Simulation summary

* In2SnSe in I-42d: DFT-HSE06 calculated band gap 0.13 eV
* monoclinic TlCrGeTe3 in P21/m: r2SCAN+rVV10 calculated band gap 0.00 eV
* monoclinic K3Bi2NpTe6 in C2/m: r2SCAN+rVV10 calculated band gap 1.47 eV
* orthorhombic HgSnS in Cmcm: DFT-HSE06 calculated band gap 0.00 eV
* hexagonal MnNb3Te6 in P6322: DFT-HSE06 calculated band gap 0.00 eV
* monoclinic C5H9BCl3CuNO3 in Cc: DFT-HSE06 calculated band gap 3.37 eV
* C19H14F3OP in P-1: r2SCAN+rVV10 calculated band gap 4.18 eV
* monoclinic BaZnTiF7 in P21/c: DFT-HSE06 calculated band gap 3.42 eV
* monoclinic RbK2CeCl6 in P21/c: r2SCAN+U calculated band gap 2.18 eV
* orthorhombic MgNiAl2 in Pnma: DFT-r2SCAN calculated band gap 0.00 eV
* trigonal AgPbBiCl6 in P-31c: DFT-HSE06 calculated band gap 3.71 eV
* trigonal CdIrAsO6 in P-31c: DFT-HSE06 calculated band gap 1.00 eV
* monoclinic Y8CoZn2 in Cm: DFT-r2SCAN calculated band gap 0.00 eV
* TiS2Cl2 in C2/m: DFT-HSE06 calculated band gap 1.94 eV
* triclinic C20H24BrNO3 in P1: DFT-HSE06 calculated band gap 3.77 eV
* cubic Cu13MoSi3S16 in P-43n: DFT-HSE06 calculated band gap 0.00 eV
* triclinic PdTeICl in P-1: r2SCAN+rVV10 calculated band gap 0.68 eV
* tetragonal Sr2CaPt4In3 in P-4m2: DFT-r2SCAN calculated band gap 0.00 eV
* monoclinic Ba4Re2O9(BO3) in Cm: DFT-HSE06 calculated band gap 1.63 eV
* La3AlSn3 in C2/m: DFT-HSE06 calculated band gap 0.00 eV
* orthorhombic Ra4TeSe3 in Pmmm: DFT-HSE06 calculated band gap 2.79 eV
* PbSnBrCl3 in Cmcm: DFT-HSE06 calculated band gap 3.03 eV
* CaPdZn in P-62m: DFT-r2SCAN calculated band gap 0.00 eV
* tetragonal NaLaCr2O8 in I-4m2: DFT-HSE06 calculated band gap 3.70 eV